Calculated properties

Task: estimate the LDA result for AgPb (space group P4/mmm) (1 + 1 superlattice).
Answer: out-of-plane (c-axis) ρλ product 10.22 10⁻¹⁶ Ω m²

Task: estimate the PBEsol result for PdCo (space group P6̄m2) (m/n superlattice, m = 1, n = 1).
Answer: out-of-plane (c-axis) ρλ product 7.887 10⁻¹⁶ Ω m²

Q: What does PBE give for VW (space group P4/nmm) (2 + 2 superlattice)?
A: The out-of-plane (c-axis) ρλ product is 6.202 10⁻¹⁶ Ω m².

Task: estimate the PBEsol result for MoTa (space group P4/mmm) (m/n superlattice, m = 3, n = 3).
Answer: out-of-plane (c-axis) ρλ product 10.82 10⁻¹⁶ Ω m²

Task: estimate the PBE result for IrRu (space group P4/mmm) (m/n superlattice, m = 3, n = 3).
Answer: out-of-plane (c-axis) ρλ product 5.448 10⁻¹⁶ Ω m²